* Ti4RhPd (space group P4/mmm), -3% biaxial strain in the (001) plane: hybrid DFT (HSE06) lowest optical phonon at the zone centre (negative if imaginary) 84.80 cm⁻¹
* SrAg2Se2 (space group P-3m1, No. 164), on the lattice of SrAg2S2: DFT (r2SCAN) lowest optical phonon at the zone centre (negative if imaginary) 65.34 cm⁻¹
* Ta2Ni3Ir (space group R-3m, No. 166), on the lattice of Ta2CoNi3: hybrid DFT (HSE06) lowest optical phonon at the zone centre (negative if imaginary) -71.93 cm⁻¹
* PbGe7 (space group I-42m, No. 121): DFT-LDA lowest optical phonon at the zone centre (negative if imaginary) 60.11 cm⁻¹
* Ba4O3F (space group Pm-3m, No. 221): SevenNet-0 (machine-learned potential) lowest optical phonon at the zone centre (negative if imaginary) 63.20 cm⁻¹
* BaZnO2 (space group Cmcm, No. 63), +3% biaxial strain in the (010) plane: DFT (PBEsol) lowest optical phonon at the zone centre (negative if imaginary) 64.35 cm⁻¹, mean lattice thermal conductivity at 300 K 2.983 W/(m K), mean lattice thermal conductivity at 300 K with a single isotope of each element 2.994 W/(m K)
* CsRbSr2As2 (space group P4mm, No. 99): DFT (r2SCAN) lowest optical phonon at the zone centre (negative if imaginary) 29.28 cm⁻¹
* W4SeTe7 (space group Cm, No. 8), -0.8% uniaxial strain along [001]: rVV10 lowest optical phonon at the zone centre (negative if imaginary) 20.50 cm⁻¹
* AgCu2Sn (space group Ama2, No. 40): DFT (PBEsol) lowest optical phonon at the zone centre (negative if imaginary) 60.29 cm⁻¹, electron-phonon coupling constant λ 0.345, electrons' mean free path at 300 K 12.09 nm
* In3YSb2Se6 (space group Cm, No. 8): DFT (r2SCAN) lowest optical phonon at the zone centre (negative if imaginary) 36.97 cm⁻¹
* K2CdZrO4 (space group I-4, No. 82): hybrid DFT (HSE06) (remark: doubtful: it relaxed to a cell whose proportions differ from the given one's by over 8%) lowest optical phonon at the zone centre (negative if imaginary) 85.74 cm⁻¹
* LiInTe2 (space group P-3m1, No. 164), -1.5% uniaxial strain along [11-20]: DFT (PBEsol) lowest optical phonon at the zone centre (negative if imaginary) 85.97 cm⁻¹
* cubic BP, +2% uniaxial strain along [110]: BLYP lowest optical phonon at the zone centre (negative if imaginary) 746.1 cm⁻¹, mean electronic relative permittivity 8.846, long-wavelength refractive index (mean over directions) 2.974 [measured: unstrained BP (F-43m): refractive index = 3; unstrained BP (zinc-blende, F-43m): electronic permittivity = 8.2]
* NbTe2Cl2 (space group C2/m): r2SCAN+D3(BJ) lowest optical phonon at the zone centre (negative if imaginary) 62.10 cm⁻¹
* B2NP (space group P-4m2, No. 115), +3% biaxial strain in the (110) plane, other dimensions held: GFN1-xTB (tight binding) lowest optical phonon at the zone centre (negative if imaginary) 229.6 cm⁻¹
* In3Al2P4Sb (space group R3m, No. 160), +3% biaxial strain in the (0001) plane: PET-OMAD-S (machine-learned potential) lowest optical phonon at the zone centre (negative if imaginary) 33.56 cm⁻¹
* fct FePt: AM05 lowest optical phonon at the zone centre (negative if imaginary) 167.6 cm⁻¹
* cubic CaZrF6 (space group Fm-3m, No. 225), +1.6% biaxial strain in the (001) plane: DFT (PBEsol) lowest optical phonon at the zone centre (negative if imaginary) 50.91 cm⁻¹, mean electronic relative permittivity 1.968, long-wavelength refractive index (mean over directions) 1.403, birefringence (extraordinary less ordinary index) 0.000
* Ca2Zn3 (space group P-3m1): DFT (PBEsol) lowest optical phonon at the zone centre (negative if imaginary) 64.32 cm⁻¹, resistivity from phonons at 300 K (in the basal plane) 15.03 μΩ cm, resistivity from phonons at 300 K (along c) 22.81 μΩ cm, electron-phonon coupling constant λ 0.358, electrons' mean free path at 300 K 8.644 nm
* Hf4RhIn (space group P4/mmm): hybrid DFT (HSE06) lowest optical phonon at the zone centre (negative if imaginary) 52.14 cm⁻¹
* Zr2AgAl (space group I4/mmm, No. 139): DFT (PBEsol) lowest optical phonon at the zone centre (negative if imaginary) 115.3 cm⁻¹, resistivity from phonons at 300 K (in the basal plane) 22.29 μΩ cm, resistivity from phonons at 300 K (along c) 45.04 μΩ cm, electron-phonon coupling constant λ 0.627, electrons' mean free path at 300 K 3.746 nm
* NbTaSi2C4 (space group P3m1), -1.6% uniaxial strain along [11-20]: PET-OMAD-S (machine-learned potential) lowest optical phonon at the zone centre (negative if imaginary) 67.69 cm⁻¹
* MnAgF6 (space group R-3, No. 148), on the lattice of ReAgF6: DFT (r2SCAN) (remark: doubtful) lowest optical phonon at the zone centre (negative if imaginary) -244.9 cm⁻¹
* GaB3PAs3 (space group Cm): PET-OMat-S (machine-learned potential) lowest optical phonon at the zone centre (negative if imaginary) 85.37 cm⁻¹